[HISS] wurtzite BeO [P63mc], Li on Be's site, net spin 1 μB at charge 0 and 0 μB at charge -1: mass-weighted displacement ΔQ between the charge states (0/-1) = 1.15 amu^½ Å, largest displacement of an atom between the charge states (0/-1) = 0.25 Å
[hybrid DFT (HSE06)] low quartz (SiO2), Ge incorporated on the Si sublattice complexed with Al incorporated on the Si sublattice, net spin 1 μB at charge 0 and 0 μB at charge -1: mass-weighted displacement ΔQ between the charge states (0/-1) = 2.29 amu^½ Å, largest displacement of an atom between the charge states (0/-1) = 0.16 Å